First-principles data

Task: estimate the GGA-PBE result for HfZr2NbO8 (space group Pmm2) (-1.6% uniaxial strain along [001]).
Answer: lattice constant a 3.607 Å, lattice constant b 3.607 Å, lattice constant c 10.27 Å, density 7.231 g/cm³, mean distance to the nearest neighbour 2.072 Å and shortest distance from Hf to its first shell of neighbours 2.074 Å